According to DFT (r2SCAN), rhombohedral Sr₅In₉ (space group R3̄m) has a C11 of 70.8 GPa, a C12 of 21.3 GPa, a C13 of 21.2 GPa, a C33 of 71.3 GPa, a C44 of 18.6 GPa and a C14 of 6.1 GPa.
At the DFT (r2SCAN) level, Cu4AgIn (space group F-43m) shows a C11 of 157 GPa, a C12 of 108 GPa and a C44 of 41.3 GPa.
According to r2SCAN+U, monoclinic Ga₂V₂O₇ (space group C2/c) has a C11 of 153 GPa, a C12 of 101 GPa, a C13 of 89.6 GPa, a C22 of 225 GPa, a C23 of 116 GPa and a C33 of 250 GPa.
According to DFT (r2SCAN), La3Ir3Si7 (space group Amm2) has a C11 of 207 GPa, a C12 of 76.6 GPa, a C13 of 87.3 GPa, a C22 of 211 GPa, a C23 of 96.6 GPa and a C33 of 241 GPa.
According to r2SCAN+U, orthorhombic CoUO₄ (space group Imma) has a C44 of 55.6 GPa, a C55 of 18.1 GPa and a C66 of 51.2 GPa.
At the DFT (r2SCAN) level, orthorhombic YbRu₂Al₁₀ (space group Cmcm) shows a C44 of 74.1 GPa, a C55 of 70.6 GPa and a C66 of 59.5 GPa.
At the DFT (r2SCAN) level, monoclinic Ru₂O₂F₃ (space group C2/c) shows a C11 of 277 GPa, a C12 of 85.0 GPa, a C13 of 66.5 GPa, a C22 of 198 GPa, a C23 of 103 GPa and a C33 of 171 GPa.
According to DFT (r2SCAN), orthorhombic Zr₃RhN (space group Cmcm) has a C44 of 59.0 GPa, a C55 of 100 GPa and a C66 of 91.4 GPa.
According to DFT (r2SCAN), breyite (CaSiO3) (space group P-1) has a C24 of -2.2 GPa, a C25 of 2.7 GPa, a C26 of -12.7 GPa, a C34 of -14.2 GPa, a C35 of 15.9 GPa and a C36 of -4.9 GPa.
At the r2SCAN+rVV10 level, monoclinic La₃Sc₂Se₇ (space group C2/m) shows a C11 of 92.0 GPa, a C12 of 48.5 GPa, a C13 of 56.5 GPa, a C22 of 123 GPa, a C23 of 43.4 GPa and a C33 of 94.8 GPa.
According to r2SCAN+U, monoclinic YCrW₂O₈ (space group P2/c) has a C11 of 296 GPa, a C12 of 101 GPa, a C13 of 166 GPa, a C22 of 224 GPa, a C23 of 157 GPa and a C33 of 273 GPa.
According to DFT (r2SCAN), filled skutterudite CeFe₄As₁₂ has a C11 of 288 GPa, a C12 of 45.7 GPa and a C44 of 93.0 GPa.
According to DFT (r2SCAN), monoclinic SbO(PO₄) (space group C2/c) has a C46 of 1.3 GPa.
According to DFT (r2SCAN), cubic HfTi₃C₄ (space group Pm3̄m) has a C11 of 519 GPa, a C12 of 121 GPa and a C44 of 183 GPa.
At the r2SCAN+rVV10 level, La6S5 (space group C2/m) shows a C46 of 19.3 GPa.
At the r2SCAN+rVV10 level, triclinic In₂SiS₃ (space group P1̄) shows a C11 of 37.8 GPa, a C12 of 6.6 GPa, a C13 of 10.1 GPa, a C22 of 39.1 GPa, a C23 of 8.8 GPa and a C33 of 43.2 GPa.
At the r2SCAN+U level, orthorhombic La₄Co₃O₁₀ (space group Fmm2) shows a C44 of 83.1 GPa, a C55 of 111 GPa and a C66 of 81.4 GPa.
At the r2SCAN+U level, Mn2CrTi3(PO4)6 (space group R3) shows a C11 of 239 GPa, a C12 of 105 GPa, a C13 of 90.3 GPa, a C33 of 202 GPa, a C44 of 60.2 GPa and a C14 of -4.2 GPa.
According to r2SCAN+U, triclinic Pb₂V₃O₉ (space group P1) has a C11 of 117 GPa, a C12 of 30.3 GPa, a C13 of 48.4 GPa, a C22 of 82.9 GPa, a C23 of 33.6 GPa and a C33 of 163 GPa.
According to r2SCAN+rVV10, Hg3Te2S (space group Imm2) has a C44 of 20.1 GPa, a C55 of 18.0 GPa and a C66 of 7.4 GPa.
At the DFT (r2SCAN) level, tetragonal Co₄RhAl₅ (space group P4/mmm) shows a C11 of 300 GPa, a C12 of 133 GPa, a C13 of 120 GPa, a C33 of 363 GPa, a C44 of 147 GPa and a C66 of 154 GPa.
According to DFT (r2SCAN), Sr3Ni2Sn3 (space group C2/m) has a C46 of -2.6 GPa.
At the DFT (r2SCAN) level, Eu2Cu6P5 (space group I4/mmm) shows a C11 of 195 GPa, a C12 of 43.4 GPa, a C13 of 76.8 GPa, a C33 of 165 GPa, a C44 of 70.2 GPa and a C66 of 41.1 GPa.
According to DFT (r2SCAN), rammelsbergite (nickel diarsenide) has a C11 of 182 GPa, a C12 of 64.1 GPa, a C13 of 119 GPa, a C22 of 274 GPa, a C23 of 57.1 GPa and a C33 of 186 GPa.